| crystal | symmetry | case | theory | remark | lattice thermal conductivity κ_L (300 K, 1e17 defects/cm³) [W/mK] | phononic thermal conductivity at room temperature with 1 × 10¹⁸ defects per cubic centimeter [W/mK] | 300 K lattice thermal conductivity at a defect density of 1E19 cm-3 [W/mK] | lattice thermal conductivity at room temperature for a defect concentration of 1 × 10²⁰ cm⁻³ [W/mK] | k_L (300 K, defect conc. 1e21 cm⁻³) [W/mK] |
|---|---|---|---|---|---|---|---|---|---|
| wurtzite ZnO | P63mc | Y on Zn's site, charge +1, no free-carrier scattering, averaged over directions | PBEsol (partly with r2SCAN force constants) + T-matrix and Boltzmann transport | the same calculation in r2SCAN missed its lab check on dopants that give free carriers; the defect's scattering is probably a little low | 46.3 | 45.8 | 42.6 | 31.3 | 14.4 |